Task: estimate the HSE06+D3(BJ) result for an O vacancy with 2 F atoms added near the interface between amorphous Al2O3 and monolayer MoS2 (d_int = 1.5 Å (in a-Al2O3, from interface #1)) (remark: one site in one model; includes a wider rearrangement of the stack; a lower structure may be missing; not checked against measurements).
Answer: binding energy (positive if bound) relative to 2 free F atoms (Fermi level at the VBM of monolayer MoS2) 6.75 eV, binding energy (positive if bound) relative to 2 free F atoms (Fermi level at mid-gap of monolayer MoS2) 8.87 eV and binding energy (positive if bound) relative to 2 free F atoms (Fermi level at the CBM of monolayer MoS2) 10.99 eV

Q: What does LC-ωPBE give for a near-interface Si dangling bond (two Si neighbors and one O neighbor) in the HfO2/nitrided SiO2 gate stack on Si(001) (0.4 Å into the Si from interface 1, the upper (001) face of Si against SiO2, total charge 0, reaction: Si• + H2 → Si-H + H) (remark: one path at one site in one model; the same calculation in HSE06 missed its lab check)?
A: The ΔE_rxn (separated reactants → separated products) is 0.78 eV.

Task: estimate the r2SCAN+rVV10 result for an N atom (in C12H33HfN4; bonded to 2 C and Hf, and to Ga of the surface) of reacted Hf(NEtMe)4 (turned into C12H33HfN4 (with H from the slab, on Ga and O)) on amorphous InGaZnO4 with 6.9 OH per nm² (coverage 0.43 per nm²) (remark: one small patch, and a learned potential made the glass; the surface is metastable, as it has a lower form; other products may be lower).
Answer: d_N-C 1.49 angstrom, d_N-Hf 2.42 angstrom, interatomic distance of the N-Ga bond (adsorbate to substrate) 1.97 angstrom and z coordinate relative to the highest non-hydrogen atom of the slab without adsorbate 0.9 angstrom

Task: estimate the LAK on r2SCAN+rVV10 geometries result for γ-InSe (R3m) doped with Sn on 6.25% of the In sites (1.1×10²¹ cm⁻³) (bulk van der Waals crystal, ordered neutral dopants on the site next to 3 Se and 1 In in the layer's upper half along z, lattice fixed at undoped-host r2SCAN+rVV10 values, 3m site, without spin-orbit coupling) (remark: not checked against measurements; another form is close in energy, and other methods may prefer it; its carriers are neither clearly free nor bound; the conduction band edge is ill-defined).
Answer: doping-induced shift ΔE of the lowest sublevel of the split CB edge for minority-spin electrons -0.352 eV, spectral wt. (lowest CB-edge sublevel, minority spin) 49 %, doping-induced shift of the second-lowest level of the split conduction band edge (minority spin) 0.159 eV and minority-spin spectral weight of the second-lowest level of the split conduction band edge 49 %